DFT results

- orthorhombic magnesium cadmium mercury telluride (Mg$_2$Cd$_2$HgTe$_5$) [Imm2, No. 44]: HSE06 calculated smallest direct gap 1.790 eV
- tetragonal Ac1 Br1 O1 [P4/nmm, No. 129], (101) facet, thickness t = 11.1 Å: PBEsol calculated smallest direct gap 3.089 eV
- rhombohedral strontium hafnium phosphide (SrHfP$_2$) [R3m, No. 160], (11$\bar{2}$0) facet, thickness t = 5.7 Å: HISS calculated smallest direct gap 0.860 eV
- trigonal Se5 Te1 Zn6 [P31m, No. 157], (10$\bar{1}$0) facet, thickness t = 12.1 Å: HSE06 calculated smallest direct gap 2.796 eV
- rhombohedral Ba4 Br1 H1 N2 [R$\bar{3}$m, No. 166], (11$\bar{2}$0) facet, thickness t = 4.0 Å: HSE06 calculated smallest direct gap 1.656 eV
- monoclinic H1 O1 Se1 Y1 [P2$_1$/m, No. 11], (010) facet, thickness t = 9.9 Å: HISS calculated smallest direct gap 3.978 eV
- SrBiSe2F [P4/nmm], sheet, 2 layers: HSE06+D3 calculated smallest direct gap 0.737 eV
- monoclinic sodium thallium bromide (Na$_3$Tl$_2$Br$_5$) [C2/m, No. 12], (100) facet, thickness t = 18.9 Å: HSE06 calculated smallest direct gap 4.229 eV
- hexagonal gallium aluminum arsenide (GaAl$_2$As$_3$) [P6$_3$mc, No. 186]: r2SCAN+SOC calculated smallest direct gap 1.405 eV
- orthorhombic Mo1 S1 Te1 [Pmmn, No. 59], nanosheet, layer count 2: HSE06+D3 calculated smallest direct gap 1.635 eV
- orthorhombic silver indium sulfide (AgInS$_2$) [Pmn2$_1$, No. 31], (100) facet, thickness t = 4.1 Å: BEEF-vdW calculated smallest direct gap 1.639 eV [measured: bulk AgInS2 (tetragonal chalcopyrite, I-42d): band gap = 1.87 eV]
- trigonal aluminum tungsten oxide (Al$_2$WO$_6$) [P$\bar{3}$1m, No. 162]: HLE17 calculated smallest direct gap 2.889 eV
- trigonal Cd3 Mg1 Se3 Te1 [P3m1, No. 156], (11$\bar{2}$0) facet, thickness t = 10.9 Å: HISS calculated smallest direct gap 2.464 eV
- monoclinic Ag2 Ge1 In2 O6 [C2/m, No. 12]: HISS calculated smallest direct gap 2.875 eV, hole mass (harmonic mean over directions) 1.562 m_e
- rubidium nickel antimonide (Rb$_2$NiSb$_2$), (100)-oriented slab, film thickness ~7 Å, plane indexed on the ordered lattice, Bi replacing the outermost Sb atoms: HSE06 calculated smallest direct gap 1.256 eV
- Pb6Se5 [C2/m], (010) surface, 12.6 Å film: HISS calculated smallest direct gap 0.666 eV
- BeCd2SeTe2 [I-4m2], (100) surface, 4.2 Å film: rev-vdW-DF2 calculated smallest direct gap 1.566 eV
- CaSnO3 [R-3], (10-11) surface, 4.5 Å film: HISS+SOC calculated smallest direct gap 4.742 eV
- orthorhombic barium zinc chloride (BaZnCl$_4$) [Pbcn, No. 60], (001) facet, thickness t = 3.4 Å: HSE12 calculated smallest direct gap 6.268 eV
- orthorhombic mercury zinc selenide (Hg$_2$Zn$_3$Se$_5$) [Imm2, No. 44], (100) facet, thickness t = 4.1 Å: HISS calculated smallest direct gap 2.962 eV
- Sn3GeS4Se4 [Pm], sheet, 1 layer: HSE06+D3 calculated smallest direct gap 1.339 eV
- rhodium niobium oxide (RhNbO$_4$), (001)-oriented slab, film thickness ~13 Å, plane indexed on the ordered lattice, S replacing the outermost O atoms: HSE06 calculated smallest direct gap 1.338 eV
- HfZrPtSe6 [Cm], sheet, 1 layer: HSE12+SOC calculated smallest direct gap 1.421 eV
- trigonal Cd3 Mg1 S3 Se1 [P3m1, No. 156], (11$\bar{2}$0) facet, thickness t = 8.3 Å: HSE06 calculated smallest direct gap 2.899 eV